First-principles data

formula  space group  method  remark  result
IrRbCs2Cl6  Fm-3m, cubic  vdW-DF-cx  -  B_0 27 GPa
Ga2BiLaO6  Imm2, orthorhombic  DFT-HSE06  -  calculated E_g^dir 4.652 eV
ZrBa6Se5S3  Fmm2, orthorhombic  DFT-r2SCAN  -  average high-frequency dielectric constant 4.666; long-wavelength refractive index n_∞ averaged over polarisation directions 2.160
ordered InP0.6As0.4  C2, monoclinic  DFT-PBEsol  without LO-TO splitting  highest phonon wavenumber at q = 0 (without LO–TO splitting) 326 cm⁻¹